## transition state of the gas-phase protolysis Ti(CH3)2Cp2 + HCl → Ti(CH3)Cp2Cl + CH4, S = 0 pathway
ωB97X-D3(BJ) results
H-C distance (forming bond): 1.43 Å
H-C Mayer bond order (forming bond): 0.33

## the transition state of the gas-phase protolysis Ta(CH3)2(NH2)Cl2 + NH3 → Ta(CH3)(NH2)2Cl2 + CH4, singlet path
ωB97X-D3(BJ) results
H-C distance (forming bond): 1.41 Å
H-C Mayer bond order (forming bond): 0.45